First-principles data

MnHfF6 in C2/m
functional: r²SCAN+U+rVV10
m(Mn): 4.22 Bohr magnetons

ordered Ba₀.₅Sr₀.₅CoO₃ in #187
functional: r²SCAN+U
m(Co): 0.96 Bohr magnetons

hafnium zirconium manganese antimonide Hf₄ZrMnSb₂ in #140
functional: DFT-r2SCAN
m(Hf): -0.15 Bohr magnetons
m(Zr): 0.15 Bohr magnetons
m(Mn): 2.58 Bohr magnetons

Ti-Mn-Co compound Ti₄Mn₃Co in #123
functional: DFT-r2SCAN
m(Co): -1.06 Bohr magnetons

GdFe2Ge2 in I4/mmm
functional: DFT-r2SCAN
m(Gd): 7.07 Bohr magnetons
m(Fe): 2.73 Bohr magnetons
m(Ge): -0.08 Bohr magnetons

scandium chromium sulfide ScCr₂S₄ in #74
functional: DFT-r2SCAN
m(Sc): 0.12 Bohr magnetons

triiron aluminide in #194
functional: DFT-r2SCAN
m(Fe): 2.60 Bohr magnetons
m(Al): -0.16 Bohr magnetons
observed: Fe3Al (D03, Fm-3m): ordered moment = 1.46 μB (for Fe, 298 K, A site, neutron diffraction)

Rh-Pt-Sn compound RhPt₃Sn in #63
functional: DFT-r2SCAN
m(Rh): 0.38 Bohr magnetons

Y-Sc-Ru compound Y₃ScRu₈ in #160
functional: DFT-r2SCAN
m(Sc): -0.09 Bohr magnetons

LiPbWF8 in I-4
functional: r²SCAN+U
m(W): 0.50 Bohr magnetons

HgVSbCl6 in P312
functional: r²SCAN+U+rVV10
m(V): 1.80 Bohr magnetons

Cs2CaPuCl6 in Fm-3m
functional: r²SCAN+U
m(Pu): 5.46 Bohr magnetons

strontium nickel iridium germanide Sr₂NiIr₃Ge₄ in #115
functional: DFT-r2SCAN
m(Ni): 0.35 Bohr magnetons

europium indium arsenide EuIn₂As₂ in #194
functional: r²SCAN+rVV10
m(Eu): 6.85 Bohr magnetons

Ta₃W(PO₄)₆ in #146
functional: r²SCAN+U
m(W): 1.51 Bohr magnetons

La2CoIrO6 in P21/c
functional: r²SCAN+U
m(Co): 2.60 Bohr magnetons
m(Ir): 0.49 Bohr magnetons

Fe-Rh-Zn compound Fe₃Rh₄Zn in #47
functional: DFT-r2SCAN
m(Zn): -0.04 Bohr magnetons

Mn-Pd-Zn compound MnPd₂Zn in #123
functional: DFT-r2SCAN
m(Mn): 4.20 Bohr magnetons
m(Pd): 0.22 Bohr magnetons

silver nickel fluoride Ag₂NiF₅ in #55
functional: r²SCAN+U
m(Ag): 0.32 Bohr magnetons
m(Ni): 1.76 Bohr magnetons

LaNiO3 in Pm-3m
functional: r²SCAN+U
m(Ni): 1.18 Bohr magnetons
m(O): -0.08 Bohr magnetons

plutonium vanadium nitride Pu₃V₂N₆ in #139
functional: DFT-r2SCAN
m(V): 0.26 Bohr magnetons

CeCr4Am3O12 in Pm
functional: r²SCAN+U
m(Ce): 0.87 Bohr magnetons

nickel gold oxide NiAuO₂ in #194
functional: r²SCAN+U
m(Ni): 1.41 Bohr magnetons
m(Au): -0.14 Bohr magnetons
m(O): -0.07 Bohr magnetons

rubidium thallium protactinium chloride RbTlPaCl₆ in #163
functional: r²SCAN+rVV10
m(Pa): 0.93 Bohr magnetons

ScZnAl in P63/mmc
functional: DFT-r2SCAN
m(Sc): 0.12 Bohr magnetons

Ru4Zn2SnGe in P4/mmm
functional: DFT-r2SCAN
m(Ru): 0.25 Bohr magnetons

manganese niobium sulfide MnNbS₄ in #10
functional: r²SCAN+rVV10
m(Mn): 3.39 Bohr magnetons
m(Nb): 0.22 Bohr magnetons

manganese iron antimonide MnFeSb in #216
functional: DFT-r2SCAN
m(Mn): 3.94 Bohr magnetons
m(Fe): -2.06 Bohr magnetons

Mn-Sn compound Mn₃Sn in #59
functional: DFT-r2SCAN
m(Sn): -0.06 Bohr magnetons

Hf-Ta-Fe compound Hf₂TaFe in #123
functional: DFT-r2SCAN
m(Hf): -0.15 Bohr magnetons
m(Ta): -0.05 Bohr magnetons
m(Fe): 1.25 Bohr magnetons

rubidium zinc fluoride RbZn₂F₆ in #162
functional: DFT-r2SCAN
m(Zn): 0.17 Bohr magnetons
m(F): 0.12 Bohr magnetons

Mn₂Se₂S in #166
functional: r²SCAN+rVV10
m(Mn): 3.90 Bohr magnetons
m(Se): -0.14 Bohr magnetons